Computed values

[DFT-r2SCAN] non-crystalline InGaZnO4, Ga atom (bonded to 4 O; 2.96 Å from the defect) at an O vacancy (charge 0; the missing O was bonded to 1 In and 2 Ga; nearest metals Ga at 1.9 Å, In at 2.2 Å, Ga at 3.0 Å, In at 3.0 Å and Zn at 3.5 Å) (remark: not checked against measurements; a learned potential made the glass; includes a lasting rearrangement of the glass; with the core hole its sign may differ): initial-state chemical shift of the Ga 1s binding energy from its mean in the defect-free film = -0.03 eV, initial-state Ga 1s core-level shift (CLS) from the same atom's binding energy in the pristine structure = 0.15 eV
[DFT-r2SCAN] amorphous indium gallium zinc oxide with an atomic ratio of In:Ga:Zn = 2:1:1, Ga atom (bonded to 4 O; 2.61 Å from the defect) at an O vacancy holding two H (charge 0; as two H on metals; the missing O was bonded to 2 Ga and 1 Zn; nearest metals Ga at 1.9 Å, Zn at 1.9 Å, Ga at 2.2 Å, Ga at 2.8 Å and In at 3.6 Å) (remark: not checked against measurements; a learned potential made the glass; includes a lasting rearrangement of the glass; with the core hole its sign may differ): initial-state chemical shift of the Ga 1s binding energy from its mean in the defect-free film = -0.16 eV, initial-state Ga 1s core-level shift (CLS) from the same atom's binding energy in the pristine structure = -0.19 eV
[DFT-r2SCAN] a-In-Ga-O (cation ratio In:Ga = 1:2), Ga atom (bonded to 5 O; 3.61 Å from the defect) at an O vacancy holding two H (charge 0; as two H on metals; the missing O was bonded to 1 In and 2 Ga; nearest metals Ga at 1.9 Å, In at 2.4 Å, In at 3.1 Å, Ga at 3.3 Å and Ga at 3.4 Å) (remark: not checked against measurements; a learned potential made the glass; includes a lasting rearrangement of the glass; with the core hole its sign may differ): initial-state chemical shift of the Ga 1s binding energy from its mean in the defect-free film = -0.45 eV, initial-state Ga 1s core-level shift (CLS) from the same atom's binding energy in the pristine structure = -0.23 eV
[DFT-r2SCAN] amorphous indium gallium zinc oxide with an atomic ratio of In:Ga:Zn = 2:3:1, Ga atom (with a share of the trapped electrons; neighbours O at 1.87, 1.88 and 1.99 Å; nearest metal Ga at 2.65 Å; 2.61 Å from the defect) at an O vacancy holding one H (charge -1; as H on metal; the missing O was bonded to 1 In and 2 Ga; nearest metals Ga at 2.0 Å, In at 2.1 Å, Ga at 2.2 Å, Ga at 2.6 Å and Ga at 3.4 Å) (remark: not checked against measurements; a learned potential made the glass; it may ionize in a larger cell; metals trap two of the electrons, and in HSE06 such forms are almost never as stable as charge +1; without the cell's charged background, about 0.2 eV higher per unit of positive charge; with the core hole its sign may differ): initial-state chemical shift of the Ga 1s binding energy from its mean in the defect-free film = -0.31 eV, initial-state Ga 1s core-level shift (CLS) from the same atom's binding energy in the pristine structure = -0.25 eV
[DFT-r2SCAN] non-crystalline Ga2O3, Ga atom (bonded to 5 O; 2.97 Å from the defect) at interstitial H (charge -1; as H on metal; nearest metals Ga at 1.5 Å, Ga at 2.9 Å, Ga at 2.9 Å, Ga at 3.0 Å and Ga at 3.0 Å) (remark: not checked against measurements; a learned potential made the glass; usually not the lowest form at this charge; includes a lasting rearrangement of the glass; without the cell's charged background, about 0.2 eV higher per unit of positive charge; with the core hole its sign may differ): initial-state chemical shift of the Ga 1s binding energy from its mean in the defect-free film = -0.06 eV, initial-state Ga 1s core-level shift (CLS) from the same atom's binding energy in the pristine structure = 0.11 eV
[DFT-r2SCAN] amorphous indium gallium zinc oxide with an atomic ratio of In:Ga:Zn = 1:3:6, Ga atom (bonded to 4 O; 3.54 Å from the defect) at an O vacancy holding one H (charge +1; as H on metal; the missing O was bonded to 2 Ga and 1 Zn; nearest metals Ga at 1.8 Å, Zn at 2.3 Å, Ga at 2.3 Å, Zn at 3.1 Å and Ga at 3.1 Å) (remark: not checked against measurements; a learned potential made the glass; without the cell's charged background, about 0.2 eV higher per unit of positive charge; with the core hole its sign may differ): initial-state chemical shift of the Ga 1s binding energy from its mean in the defect-free film = 0.10 eV, initial-state Ga 1s core-level shift (CLS) from the same atom's binding energy in the pristine structure = 0.06 eV